Simulation summary

the t-MoSi<sub>2</sub>(110)/Si-terminated 3C-SiC(111) coincidence interface containing interstitial H (ground-state solute site, one solute per 0.71 nm² of interface, lattice-matched at 4:9 surface cells with a 0.1° twist, SiC strained by -2% and -2.3%) was studied in r2SCAN (remark: an idealized interface, with no sites tried inside the SiC), where its shortest H-Mo distance from the solute equals 1.72 angstrom, its shortest H-Si distance from the solute equals 1.90 angstrom, its Bader charge of solute H equals -0.46 e and its Voronoi polyhedral volume of the H solute atom equals 9.0 Å³.
bcc Mo Σ5 (001) twist grain boundary containing H (most energetically favourable site, 1 impurity atom per 0.99 nm²) was studied in r2SCAN, where its shortest H-Mo distance from the solute equals 2.06 angstrom, its Bader charge of solute H equals -0.46 e and its Voronoi polyhedral volume of the H solute atom equals 9.8 Å³.
H segregated to the coincidence interface between Mo(110) and N-terminated wurtzite AlN(000-1) (ground-state solute site, one solute per 0.84 nm² of interface, lattice-matched at 6:5 surface cells with a 19.5° twist, AlN strained by 1.4% and -0.6%) was studied in r2SCAN (remark: an idealized interface, with no sites tried inside the AlN), where its shortest H-Mo distance from the solute equals 1.82 angstrom, its shortest H-N distance from the solute equals 2.32 angstrom, its Bader charge of solute H equals -0.45 e and its Voronoi polyhedral volume of the H solute atom equals 9.2 Å³.
interstitial H at the coincidence interface of tetragonal MoSi2(110) with TiN(001) (ground-state solute site, one solute per 1.06 nm² of interface, lattice-matched at 6:12 surface cells with a 1.7° twist, TiN strained by 2.7% and -3.8%) was studied in r2SCAN (remark: an idealized interface, with no sites tried inside the TiN), where its shortest H-Mo distance from the solute equals 1.74 angstrom, its shortest H-Si distance from the solute equals 1.89 angstrom, its shortest H-Ti distance from the solute equals 1.96 angstrom, its shortest H-N distance from the solute equals 2.05 angstrom, its Bader charge of solute H equals -0.47 e and its Voronoi polyhedral volume of the H solute atom equals 8.6 Å³.